According to r²SCAN, ScTiRu$_{2}$ (P4/mmm) has a ⟨ε$_{2}$^inter⟩ (800–2500 nm) of 10.
At the r²SCAN level, Zr$_{2}$Ru$_{5}$GaSi$_{2}$ (P4/mbm) shows a ⟨ε$_{2}$^inter⟩ (800–2500 nm) of 15.
According to r²SCAN, TbRhSb (Pnma) has a ⟨ε$_{2}$^inter⟩ (800–2500 nm) of 16.
According to r²SCAN, TaRh3Ga2 (P4/mmm) has a ⟨ε$_{2}$^inter⟩ (800–2500 nm) of 23.
At the r²SCAN level, Ca2Ir2Ge2B (C2/m) shows a ⟨ε$_{2}$^inter⟩ (800–2500 nm) of 20.
According to r²SCAN, LaZnGa$_{2}$Al (I$\bar{4}$m2) has a ⟨ε$_{2}$^inter⟩ (800–2500 nm) of 37.
According to r²SCAN, YTi$_{4}$Co$_{5}$ (P4/mmm) has a ⟨ε$_{2}$^inter⟩ (800–2500 nm) of 20.
At the r²SCAN level, La$_{2}$MgRh$_{4}$As$_{3}$ (P$\bar{4}$m2) shows a ⟨ε$_{2}$^inter⟩ (800–2500 nm) of 30.
At the r²SCAN level, Rh$_{2}$In$_{2}$Ga (P4/mbm) shows a ⟨ε$_{2}$^inter⟩ (800–2500 nm) of 14.
At the r²SCAN level, PrOsPO (P4/nmm) shows a ⟨ε$_{2}$^inter⟩ (800–2500 nm) of 3.1.
According to r²SCAN, Pd$_{8}$AgBi$_{2}$ (Immm) has a ⟨ε$_{2}$^inter⟩ (800–2500 nm) of 41.
According to r²SCAN, Ag$_{12}$ZnSn$_{3}$ (P4/mmm) has a ⟨ε$_{2}$^inter⟩ (800–2500 nm) of 38.
According to r²SCAN, Y2Zn2Al3 (Cmcm) has a ⟨ε$_{2}$^inter⟩ (800–2500 nm) of 32.
At the r²SCAN level, Y$_{8}$GeSi$_{3}$Se$_{4}$ (R$\bar{3}$m) shows a ⟨ε$_{2}$^inter⟩ (800–2500 nm) of 13.
At the r²SCAN level, Sc$_{2}$Ir$_{5}$InSi$_{2}$ (P4/mbm) shows a ⟨ε$_{2}$^inter⟩ (800–2500 nm) of 31.
At the r²SCAN level, Ir$_{2}$Al$_{8}$Si (C2/m) shows a ⟨ε$_{2}$^inter⟩ (800–2500 nm) of 22.
According to r²SCAN, Ru2Rh4Pt3 (C2/m) has a ⟨ε$_{2}$^inter⟩ (800–2500 nm) of 116.
According to r²SCAN, Y3NbAl8 (R3m) has a ⟨ε$_{2}$^inter⟩ (800–2500 nm) of 39.
According to r²SCAN, ScFeRh2 (P4/mmm) has a ⟨ε$_{2}$^inter⟩ (800–2500 nm) of 37.
According to r²SCAN, Pd$_{6}$AuZn (P4/mmm) has a ⟨ε$_{2}$^inter⟩ (800–2500 nm) of 37.
According to r²SCAN, V$_{6}$C$_{2}$N (P$\bar{3}$m1) has a ⟨ε$_{2}$^inter⟩ (800–2500 nm) of 48.
According to r²SCAN, Fe$_{3}$Co$_{4}$Ge (P4/mmm) has a ⟨ε$_{2}$^inter⟩ (800–2500 nm) of 20.
According to r²SCAN, Y$_{2}$Ni$_{3}$Si$_{5}$ (Ibam) has a ⟨ε$_{2}$^inter⟩ (800–2500 nm) of 36.
According to r²SCAN, V$_{3}$Rh$_{3}$Ir$_{2}$ (Immm) has a ⟨ε$_{2}$^inter⟩ (800–2500 nm) of 58.
According to r²SCAN, MoZn13 (C2/m) has a ⟨ε$_{2}$^inter⟩ (800–2500 nm) of 41.
At the r²SCAN level, Sc$_{3}$CuGa$_{2}$ (P4/mmm) shows a ⟨ε$_{2}$^inter⟩ (800–2500 nm) of 25.
According to r²SCAN, ScIr$_{2}$Al (P4/mmm) has a ⟨ε$_{2}$^inter⟩ (800–2500 nm) of 39.
At the r²SCAN level, Ag$_{4}$Au$_{3}$Ga$_{2}$ (C2/m) shows a ⟨ε$_{2}$^inter⟩ (800–2500 nm) of 48.
At the r²SCAN level, SrPd$_{2}$Au$_{10}$ (Fmmm) shows a ⟨ε$_{2}$^inter⟩ (800–2500 nm) of 34.
According to r²SCAN, TiVGa$_{2}$ (P4/mmm) has a ⟨ε$_{2}$^inter⟩ (800–2500 nm) of 30.
At the r²SCAN level, Ca$_{4}$MgAg$_{5}$ (P4/mmm) shows a ⟨ε$_{2}$^inter⟩ (800–2500 nm) of 13.
According to r²SCAN, V$_{3}$B$_{3}$C (Cmcm) has a ⟨ε$_{2}$^inter⟩ (800–2500 nm) of 41.